{"formula": "amorphous InGaZnO4 of low density (5.24 g/cm³)", "case": "O atom (bonded to 3 In; to 4 In without the defect; 3.73 Å from the defect) at interstitial H (charge -1; as a hydroxyl; nearest metals Zn at 2.4 Å, Zn at 2.4 Å, Ga at 2.6 Å, In at 2.9 Å and In at 3.5 Å)", "xc": "HSE06 on r2SCAN geometries", "remark": "such values missed their lab check; a learned potential made the glass; it may ionize in a larger cell; metals trap two of the electrons, and in HSE06 such forms are almost never as stable as charge +1", "quadrupole coupling C_Q of ¹⁷O [MHz]": 5.13}